DFT results

Within GGA-PBE, the ordered Cd₀.₅Zn₀.₅Te (112̄0) surface [P3m1] (t_film = 8.8 Å) is found to have an electron affinity of 3.59 eV.
Within PBE+D3(BJ), an atomically thin sheet of silicon monophosphide (SiP) is found to have an electron affinity of 3.94 eV.
Within GGA-PBEsol, a (100) slab of zirconium orthogermanate (ZrGeO₄) [Cmmm] (t_film = 9.8 Å) is found to have an electron affinity of 6.96 eV.
the theta-aluminium oxide (001) surface [C2/m] (t_film = 10.9 Å) was studied in LDA, where its electron affinity equals 4.18 eV. Measurements on Al2O3 (amorphous) find an electron affinity of 3 eV.
An atomically thin sheet of Mo₃WP₄Br₄ was studied in PW91 (remark: doubtful), where its electron affinity equals 3.21 eV.
Within r²SCAN, a (001) slab of ruthenium ditelluride (RuTe₂) [Pa3̄] (t_film = 6.4 Å) is found to have an electron affinity of 4.38 eV.
Within MS2, the rock-salt magnesia (110) surface (t_film = 15.0 Å) is found to have an electron affinity of 2.44 eV. In experiments on MgO (Fm-3m), the electron affinity is 0.85 eV.
Within HSE06@PBE, the rosiaite-type calcium metaantimonate (112̄0) surface (t_film = 5.3 Å) is found to have an electron affinity of 5.05 eV.